[HSE] InGa2N2As (P3m1): heat of formation = -0.09 eV per atom
[MACE-MPA-0+D3(BJ) (machine-learned potential)] arsenic sulfoiodide (C2/m): heat of formation = -0.39 eV per atom
[LDA] lithium aluminum indium selenide (Li2AlInSe4) (I-4): me* = 0.24 m_0
[optB88-vdW] Cu2Pt3 intermetallic (P-3m1): DOS within ~0.2 eV of EF = 1.389 states/eV per atom
[HSE] beryllium mercury sulfide (BeHg3S4) (I-42m), +1% biaxial strain parallel to (001), zero out-of-plane strain: min. optical phonon freq. at Γ (imag. as negative) = 35.20 cm⁻¹
[GGA-PBEsol] fluorite-type nickel disilicide, +2% biaxial strain parallel to (001), zero out-of-plane strain: in-plane ρλ product = 12.37 10⁻¹⁶ Ω m², ρ0 × λ (∥ c) = 13.08 10⁻¹⁶ Ω m², E_strained − E_unstrained = 10.57 meV atom⁻¹, half-trace of the in-plane stress tensor (compression negative) = 6.143 GPa
[GGA-PBEsol] InTe (Fm-3m): DOS within ~0.4 eV of EF = 0.406 states/eV per atom
[PET-OMAD-S (machine-learned potential)] gallium vanadate (Cmcm): volume = 11.5 A^3/atom